{"compound": "monoclinic ZrO₂", "space_group": "No. 14", "system": "substitutional Y on the Zr site neighboring substitutional Ge on the Zr site, lowest-energy configuration for each charge state", "method": "HSE06", "remark": "not checked against measurements", "change in formation energy at a hydrostatic volume change of -1.5% (charge -1, Fermi level at the valence band top) [meV]": 54, "change in formation energy at a hydrostatic volume change of +1.5% (charge -1, Fermi level at the valence band top) [meV]": -43, "change in formation energy at -2% biaxial strain in the (001) plane (charge -1, Fermi level at the valence band top) [meV]": -90, "change in formation energy at +2% biaxial strain in the (001) plane (charge -1, Fermi level at the valence band top) [meV]": 28, "change in formation energy at -1% strain under uniaxial stress along [100] (charge -1, Fermi level at the valence band top) [meV]": 45, "change in formation energy at +1% strain under uniaxial stress along [100] (charge -1, Fermi level at the valence band top) [meV]": -42}